We ran PET-MAD-S 1.6 (machine-learned potential) on Al₃PdMg₃Ge₂ in P6̄2m and found that its shear modulus (Hill average) is 35.93 GPa, its Young's modulus (Hill average) is 92.11 GPa, its elastic constant C11 is 113.8 GPa, its elastic constant C12 is 40.69 GPa, its elastic constant C13 is 50.15 GPa and its elastic constant C33 is 125.6 GPa.

When ordered Mg₀.₅Hg₀.₅O in R3̄m is calculated with PET-OMAD-S+D3(BJ) (machine-learned potential), the lowest optical phonon at the zone centre (negative if imaginary) is 126.4 cm⁻¹.

When ordered Sr₀.₇₅Ca₀.₂₅O in Pm3̄m (+0.5% uniaxial strain parallel to [001]) is calculated with HSE06 hybrid DFT, the calculated smallest direct gap is 4.827 eV, the energy relative to the unstrained cell is 0.144 meV/atom and the uniaxial stress, positive in tension is 0.791 GPa.

When ordered Zn₀.₄Cd₀.₆S₀.₆Te₀.₄ in C2 is calculated with PET-OMAD-S (machine-learned potential), the transverse speed of sound in a polycrystal is 1.948 km/s and the elastic Debye temperature is 221.0 K.

When RuTaSb in F4̄3m is calculated with DFT (PBEsol), the formation energy is -0.36 eV/atom.

We ran DFT (PBEsol) on TaLaC₂ in R3̄m and found that its formation energy is -0.24 eV/atom.

We ran HISS on ordered ZnSnAs₁.₅Sb₀.₅ in C2 (biaxially strained by -0.8% in the (001) plane) and found that its calculated band gap is 0.91 eV.

We ran DFT (PBEsol) on Ga4Se3S5 in P1 (+2.4% biaxial strain in the (001) plane) (remark: doubtful) and found that its mean electronic relative permittivity is 8.453 and its long-wavelength refractive index (mean over directions) is 2.907.

We ran HISS on InSr₂O₃F in P4/nmm (keeping the Ba₂InO₃F lattice) (remark: without LO-TO splitting) and found that its highest zone-center phonon is 595 cm-1.

We ran SCAN+rVV10 on Ga₂ZnSe₂S₂ in C2 (remark: doubtful: it includes the strain energy of another functional's geometry) and found that its energy of mixing from ZnGa2Se4 and ZnGa2S4 in the I-42m structure is 5.217 meV/atom.

When YTi2N3 in P-3m1 is calculated with RPA@r2SCAN, the formation energy is -1.72 eV/atom.

When Ir₃W₂Nb in P4/mmm is calculated with r2SCAN+SOC, the formation energy is -0.38 eV/atom.

When Be₄CsP₃ in P4/mmm is calculated with HSE06 hybrid DFT, the calculated band gap is 1.44 eV.

When Be₂MgSeS₂ in Cc is calculated with r2SCAN meta-GGA, the volume is 17.9 Å³/atom.

We ran HSE06 hybrid DFT on Al₂GaP₃ in Imm2 (+2% strain along the [100] axis, no transverse cell relaxation) and found that its calculated band gap is 2.21 eV.

We ran AM05 on Al₂Ga₅P₃Sb₄ in R3m (remark: doubtful: it includes the strain energy of another functional's geometry) and found that its formation energy is -0.19 eV/atom.